{"formula": "gaseous ZrCl3(OCH2CF3)", "case": "name: trichloro(2,2,2-trifluoroethoxo)zirconium", "xc": "G0W0@ωB97X-D3(BJ)//ωB97X-D3(BJ)", "remark": "not checked against measurements", "binding energy of occupied level 1 counted down from the HOMO, degenerate levels counted once [eV]": 11.8, "binding energy of occupied level 2 counted down from the HOMO, degenerate levels counted once [eV]": 11.9, "binding energy of occupied level 3 counted down from the HOMO, degenerate levels counted once [eV]": 12.4, "binding energy of occupied level 4 counted down from the HOMO, degenerate levels counted once [eV]": 12.5, "binding energy of occupied level 5 counted down from the HOMO, degenerate levels counted once [eV]": 13.0, "binding energy of occupied level 6 counted down from the HOMO, degenerate levels counted once [eV]": 13.0}
{"formula": "reaction Rh(MeCp)(chd)* → Rh(cyclo[C(CH2)CHCHCHCH])(chd)* + H* on Rh(211) precovered with 1.7 (MeCp) per nm²", "case": "1.78 nm² cell, chd: 1,3-cyclohexadiene", "xc": "harmonic transition-state theory on RPBE//rev-vdW-DF2", "remark": "an adsorbed state may be short-lived; the layer has a lower arrangement that the search missed; may be too fast, as any rise to the separated fragments isn't counted; the reactant is unbound in this method, so this means little", "base-10 logarithm of the forward reaction rate constant in s⁻¹ at 200 °C": 7.5, "base-10 logarithm of the forward reaction rate constant in s⁻¹ at 300 °C": 8.4, "base-10 logarithm of the forward reaction rate constant in s⁻¹ at 400 °C": 9.1}
{"formula": "wet-chemical oxidation of the Ge-Ge bond in the germanium model cluster Ge(OH)₃-GeH₃ by aqueous H₂O₂ containing HCl", "case": "explicit solvation +3 H2O, 1 M etchant, components pre-bound, alternative to the lowest path located, stepwise oxidation", "xc": "ωB97M-V/C-PCM//B3LYP-D4", "remark": "this method missed its lab check; ωB97M-V's barriers for Ge and SiGe are far above those from measured etch rates", "Gibbs free energy barrier at 25 °C (largest rise from the reactants or any preceding minimum) [kJ/mol]": 101.9}
{"formula": "amorphous Si₂N₂O network", "case": "reaction Si-O + CH3OH → Si-OCH3 + H-O of one molecule with one Si-O bond, in the product formed at one typical bond 1.61 Å long, which had 3 O and 1 N around the attacked silicon and 2 Si around the outgoing oxygen at 114° to the bond", "xc": "r2SCAN+rVV10", "remark": "a learned potential made the glass; the attacked bond doesn't fully break", "net Bader charge of the silicon atom under attack [e]": 3.21, "Bader charge q(O) of the leaving atom [e]": -1.57, "Bader effective charge of the O atom originating from the molecule [e]": -1.39, "partial charge (Bader) on the transferred H [e]": 0.69}
{"formula": "diamond(100)-(2×1) with H on both atoms of every dimer, one each", "case": "etch step H2O2(g) → H2O (near the surface, with no covalent bond to it) + O (on a further C and a further H), with the surface's C-H parted (the first reaction of H2O2 near the C-C back bond of (*C)2(*CH)CH), 1.01 nm² surface cell", "xc": "r2SCAN+rVV10", "remark": "not checked against measurements", "adsorption energy of the reactant in the initial state, negative when bound [eV]": -0.23, "energy of the product relative to the separated reactants [eV]": -3.16}
{"formula": "Ga1 In1 O4 Zn1", "sg": "No. 160", "case": "B dopant on an In site (BIn), ordered structure, neutral defect, B relaxed off-site, resembling an interstitial–vacancy pair, defect concentration 1×10²⁰ cm⁻³", "xc": "HSE06 (partly with r2SCAN force constants) + T-matrix and Boltzmann transport", "remark": "the same calculation in r2SCAN missed its lab check; the real, disordered material conducts heat much less well", "average phonon-defect scattering rate at 1.5 THz due to force-constant changes only [ns⁻¹]": 15}
{"formula": "CHCHNH* → CHCHN* + H* on Co/Si-terminated CoSi₂(110)", "xc": "rev-vdW-DF2", "remark": "not checked against measurements", "ΔE_rxn (species adsorbed separately) [eV]": 0.26}
{"formula": "alpha-Al2O3", "sg": "R-3c", "case": "Cl on O's site next to Ga on Al's site, charge -1, atom: Al with 5 O at 1.80 to 2.01 Å and 1 Cl at 2.16 Å, 2.2 Å from the defect", "xc": "r2SCAN ΔSCF", "remark": "such values missed their lab check, which had only other elements", "Al 2p core-electron binding energy shift (ΔCEBE) relative to the pristine lattice [eV]": -0.63, "initial-state term of ΔEB(Al 2p) (defective minus perfect crystal) [eV]": -0.49, "final-state contribution to the Al 2p core-level shift relative to the perfect crystal [eV]": -0.14}
{"formula": "aqueous conversion of [Mn(SO4)(H2O)5]⁺ (octahedral, quintet, ligand bound by 1 sulfuryl O) to [Mn(SO4)(H2O)4]⁺ (octahedral, quintet, ligand bound by 2 sulfuryl O)", "case": "balanced by liquid water; ligand, in any protonation state: sulfate", "xc": "LC-ωPBE-D3(BJ)/SMD//B3LYP-D4 with no outer waters", "remark": "not checked against measurements", "ΔG° at 25 °C [kJ/mol]": -6.5}
{"formula": "borosilicate glass (BSG) with 4 B atoms per 15 Si atoms (Si₃₀B₈O₇₂ cell)", "case": "reaction B-O + HCl → B-Cl + H-O of one molecule with one B-O bond, mean of representative bonds, n = 3", "xc": "PBE0-D3(BJ) on r2SCAN+rVV10 geometries", "remark": "barely checked against measurements; the glass is a bond-switching model; probably about 0.2 eV too low, to judge by coupled cluster on molecules; at some sites the attacked bond doesn't fully break", "E(TS) − E(free molecule) − E(empty glass) [eV]": 0.96, "ETS − E(lowest state of the molecule beside the bond) [eV]": 1.08}
{"formula": "interstitial Fe inside the layer in free-standing monolayer 1T-PtSe2", "xc": "r2SCAN+rVV10+SOC", "remark": "such values missed their lab check", "(0/+) charge transition level above the VBM [eV]": 0.11, "(0/+) charge transition level below the CBM [eV]": 1.29, "CTL (+1/0) w.r.t. vacuum [eV]": -5.64, "(-/0) charge transition level above the VBM [eV]": 1.13, "(-/0) charge transition level below the CBM [eV]": 0.26, "CTL (0/-1) w.r.t. vacuum [eV]": -4.62}
{"formula": "Mg3CdTe4", "sg": "P-43m", "case": "interstitial Ta, an ordered alloy", "xc": "r2SCAN+rVV10", "remark": "this charge state isn't settled", "shortest Ta–Te bond length, q = 0 [Å]": 2.83, "shortest Ta–Te bond length, q = -1 [Å]": 2.80}